Simulation summary

We ran PBEsol on Zn solute atom in the Σ7 (321)/[1̄11] symmetric tilt GB in face-centred cubic Ir (one solute atom per 0.83 nm²) (remark: only its sign in r2SCAN was checked against measurements) and found that its Δ(2γ_int) per solute atom in the Rice-Wang model, solute in the as-cleaved position (negative = embrittling) is -0.68 eV.
We ran PBEsol on P-doped Σ3 (112)[11̄0] symmetric tilt grain boundary in bcc W (one solute atom per 0.74 nm²) (remark: only its sign in r2SCAN was checked against measurements) and found that its Δ(2γ_int) per solute atom in the Rice-Wang model, solute in the as-cleaved position (negative = embrittling) is -2.59 eV.
When the Ru(0001)/bcc Ta(110) CSL heterointerface containing Cl (one solute atom per 0.76 nm², matched at 6:5 surface cells, rotated by 19.5°, Ta strained by 0.2% and -1.8%) is calculated with r²SCAN (remark: this method missed its lab check; an idealized interface, with no sites tried inside the Ta; the conductor would break within itself first), the Rice-Wang change in work of separation per solute atom, solute on the Ru fracture surface (negative if embrittling) is -4.78 eV and the work of separation with solute minus that without, per area (solute on the Ru side of the fracture) is -1.01 J/m2.
We ran RPBE on the Ti→P substitution at the coincident-site-lattice interface of C54 TiSi₂(001) and TaN(0001) (WC type, Ta-terminated) (one solute atom per 1.38 nm², matched at 7:19 surface cells, rotated by 4.2°, TaN strained by -1.2% and -1.8%, with a the shortest axis and c the longest) (remark: the same calculation in r2SCAN missed its lab check; an idealized interface, with no sites tried inside the TaN; may depend strongly on the coverage; the conductor would break within itself first) and found that its Rice-Wang change in work of separation per solute atom, solute on the TaN fracture surface (negative if embrittling) is -2.21 eV.
We ran r²SCAN on Cu replacing Si at the coincidence heterointerface of the tetragonal polymorph of WSi₂, (110) face, and the Ti-terminated (111) face of TiN (one solute atom per 0.71 nm², matched at 4:9 surface cells, rotated by 0.2°, TiN strained by 1.2% and 0.4%) (remark: this method missed its lab check; an idealized interface, with no sites tried inside the TiN; the conductor would break within itself first) and found that its Rice-Wang change in work of separation per solute atom, solute on the WSi₂ fracture surface (negative if embrittling) is -0.40 eV and its solute-induced change in the work of separation per unit area, with the solute left on the WSi₂ fracture surface is -0.09 J/m2.
When substitutional W_Ti at the coincidence-site interface of C54-structure TiSi₂(001) with 3C-SiC(111) terminated by Si (one solute atom per 0.59 nm², matched at 3:7 surface cells, rotated by 10.7°, SiC strained by 1.6% and 1%, with a the shortest axis and c the longest) is calculated with PBEsol (remark: the same calculation in r2SCAN missed its lab check; an idealized interface, with no sites tried inside the SiC), the Rice-Wang change in work of separation per solute atom, solute on the TiSi₂ fracture surface (negative if embrittling) is 0.09 eV.
When Ni-segregated Ru(0001)/TaN(0001) coincidence interface, with TaN in the WC prototype and Ta-terminated (one solute atom per 1.01 nm², matched at 16:13 surface cells, rotated by 13.9°, TaN strained by 2.2% and 2.2%) is calculated with r²SCAN (remark: this method missed its lab check; an idealized interface, with no sites tried inside the TaN; the host has moments that may be an artifact; the conductor would break within itself first), the Rice-Wang change in work of separation per solute atom, solute on the Ru fracture surface (negative if embrittling) is 0.33 eV and the work of separation with solute minus that without, per area (solute on the Ru side of the fracture) is 0.05 J/m2.
We ran r²SCAN+rVV10 on Zn replacing Cu at the coincidence interface between the Al-terminated (001) face of θ-phase CuAl₂ and a graphene bilayer (one solute atom per 1.08 nm², matched at 3:20 surface cells, rotated by 15°, graphene strained by 3.5% and -0.4%) (remark: the same calculation in r2SCAN missed its lab check; an idealized interface, with no sites tried inside the graphene) and found that its Rice-Wang change in work of separation per solute atom, solute on the CuAl₂ fracture surface (negative if embrittling) is 0.03 eV and its solute-induced change in the work of separation per unit area, with the solute left on the CuAl₂ fracture surface is 0.00 J/m2.
When interstitial O at the coincident interface between θ-phase CuAl₂(001) with Al termination and WC-prototype TaN(0001) with Ta termination (one solute atom per 1.08 nm², matched at 3:15 surface cells, rotated by 15°, TaN strained by 0.1% and -3.7%) is calculated with RPBE (remark: the same calculation in r2SCAN missed its lab check; an idealized interface, with no sites tried inside the TaN; the conductor would break within itself first; the fracture surfaces are metastable), the Rice-Wang change in work of separation per solute atom, solute on the TaN fracture surface (negative if embrittling) is -0.98 eV.
We ran r²SCAN on Mn solute at the CSL-matched Ir(111)‖Ti(0001) interface (one solute atom per 1.02 nm², matched at 16:13 surface cells, rotated by 13.9°, Ti strained by 2.7% and 2.7%) (remark: this method missed its lab check; an idealized interface, with no sites tried inside the Ti; the interface's composition is only metastable; a lower structure may exist; the conductor would break within itself first) and found that its Rice-Wang change in work of separation per solute atom, solute on the Ir fracture surface (negative if embrittling) is -0.25 eV and its work of separation with solute minus that without, per area (solute on the Ir side of the fracture) is -0.04 J/m2.
We ran r²SCAN on Ge at the Σ3 (112)[1-10] symmetric tilt grain boundary in fcc Cu (one solute atom per 0.63 nm²) (remark: only its sign was checked against measurements) and found that its solute-induced change in the work of separation per solute atom in the Rice-Wang model, lowest-energy site on either fracture surface (negative = embrittling) is -0.80 eV and its change in ideal work of separation per area, solute in its most stable free-surface site on either side is -0.20 J/m2.
We ran r²SCAN on Co substituting for Mo at the coincidence interface of tetragonal MoSi2(110) with Si-terminated 3C-SiC(111) (one solute atom per 0.71 nm², matched at 4:9 surface cells, rotated by 0.1°, SiC strained by -2% and -2.3%) (remark: this method missed its lab check; an idealized interface, with no sites tried inside the SiC) and found that its Rice-Wang change in work of separation per solute atom, solute on the MoSi₂ fracture surface (negative if embrittling) is -0.35 eV and its solute-induced change in the work of separation per unit area, with the solute left on the MoSi₂ fracture surface is -0.08 J/m2.
We ran RPBE on Zr impurity at the (202̄1) symmetric tilt boundary with [12̄10] tilt axis in hexagonal close-packed Ru (one solute atom per 0.72 nm²) (remark: only its sign in r2SCAN was checked against measurements) and found that its solute-induced change in the work of separation per solute atom in the Rice-Wang model, lowest-energy site on either fracture surface (negative = embrittling) is -0.53 eV.
When Pd-segregated Cu(001)/TiN(001) coincidence interface (one solute atom per 0.83 nm², matched at 13:9 surface cells, rotated by 33.7°, TiN strained by 1.5% and 1.5%) is calculated with PBEsol (remark: the same calculation in r2SCAN missed its lab check; an idealized interface, with no sites tried inside the TiN), the Rice-Wang change in work of separation per solute atom, solute on the TiN fracture surface (negative if embrittling) is 2.33 eV.
We ran PBEsol on Al substituting for Mo at the coincidence interface of tetragonal MoSi₂(110) with Ta-terminated WC-type TaN(0001) (one solute atom per 0.71 nm², matched at 4:9 surface cells, rotated by 0.1°, TaN strained by 2.8% and 2.5%) (remark: the same calculation in r2SCAN missed its lab check; an idealized interface, with no sites tried inside the TaN; the conductor would break within itself first) and found that its Rice-Wang change in work of separation per solute atom, solute on the TaN fracture surface (negative if embrittling) is -0.43 eV.
We ran r²SCAN on O substituting for N at the Σ3 (112)[1-10] symmetric tilt grain boundary in rock-salt TiN (one solute atom per 0.88 nm²) (remark: not checked against measurements) and found that its solute-induced change in the work of separation per solute atom in the Rice-Wang model, lowest-energy site on either fracture surface (negative = embrittling) is -0.81 eV, its change in ideal work of separation per area, solute in its most stable free-surface site on either side is -0.15 J/m2 and its E_seg^FS (substitutional in bulk TiN → lowest-energy site on either fracture surface, negative = bound) is -1.53 eV.
When Mg substituting for Al at the Σ5 (310)[001] symmetric tilt grain boundary in IrAl with the CsCl structure (one solute atom per 0.85 nm²) is calculated with r²SCAN (remark: not checked against measurements), the solute-induced change in the work of separation per solute atom in the Rice-Wang model, lowest-energy site on either fracture surface (negative = embrittling) is 0.08 eV, the change in ideal work of separation per area, solute in its most stable free-surface site on either side is 0.02 J/m2 and the E_seg^FS (substitutional in bulk IrAl → lowest-energy site on either fracture surface, negative = bound) is 0.12 eV.
When Ti at the coincidence interface of Ir(111) with bcc Ta(110) (one solute atom per 0.77 nm², matched at 6:5 surface cells, rotated by 19.5°, Ta strained by 0.8% and -1.3%) is calculated with r²SCAN (remark: this method missed its lab check; an idealized interface, with no sites tried inside the Ta; the conductor would break within itself first), the Rice-Wang change in work of separation per solute atom, solute on the Ir fracture surface (negative if embrittling) is -0.56 eV and the work of separation with solute minus that without, per area (solute on the Ir side of the fracture) is -0.12 J/m2.
When Cu at the Σ11 (113)[1-10] symmetric tilt grain boundary in bcc Mo (one solute atom per 0.99 nm²) is calculated with r²SCAN (remark: only its sign was checked against measurements), the solute-induced change in the work of separation per solute atom in the Rice-Wang model, lowest-energy site on either fracture surface (negative = embrittling) is -0.42 eV and the change in ideal work of separation per area, solute in its most stable free-surface site on either side is -0.07 J/m2.
We ran RPBE on Hf-segregated Mo(001)/TiN(001) coincidence interface (one solute atom per 0.79 nm², matched at 8:9 surface cells, rotated by 45°, TiN strained by -0.7% and -0.7%) (remark: the same calculation in r2SCAN missed its lab check; an idealized interface, with no sites tried inside the TiN) and found that its Rice-Wang change in work of separation per solute atom, solute on the TiN fracture surface (negative if embrittling) is 4.43 eV.
We ran PBEsol on Cu in place of an interfacial Sc atom in the Al₃Sc(111)/Ru(0001) coincidence cell (one solute atom per 0.87 nm², matched at 3:13 surface cells, rotated by 16.1°, Ru strained by 2.7% and 2.7%) (remark: the same calculation in r2SCAN missed its lab check; an idealized interface, with no sites tried inside the Ru; the conductor would break within itself first) and found that its Rice-Wang change in work of separation per solute atom, solute on the Ru fracture surface (negative if embrittling) is 1.89 eV.
When Ge at the Mo/β-Si₃N₄ coincidence phase boundary, (110) plane of Mo against (0001) plane of β-Si₃N₄ (one solute atom per 1.05 nm², matched at 15:2 surface cells, rotated by 19.5°, Si3N4 strained by 3.6% and 1.5%) is calculated with PBEsol (remark: the same calculation in r2SCAN missed its lab check; an idealized interface, with no sites tried inside the Si3N4; the fracture surfaces are metastable; the parted face has a broken bond, near which the guest sits; includes a transfer of charge that parted faces wouldn't have), the Rice-Wang change in work of separation per solute atom, solute on the Si₃N₄ fracture surface (negative if embrittling) is -0.59 eV.
We ran RPBE on indium substituting for aluminum at the (211) twin boundary in θ-CuAl₂ (one solute atom per 0.74 nm²) (remark: not checked against measurements) and found that its solute-induced change in the work of separation per solute atom in the Rice-Wang model, lowest-energy site on either fracture surface (negative = embrittling) is -0.65 eV.
We ran PBEsol on Mn_Co at the Σ3 (112)[11̄0] STGB in fluorite-structured CoSi₂ (one solute atom per 1.04 nm²) (remark: not checked against measurements; the fracture surfaces are metastable) and found that its Δ(2γ_int) per solute atom in the Rice-Wang model, solute in the as-cleaved position (negative = embrittling) is -0.05 eV.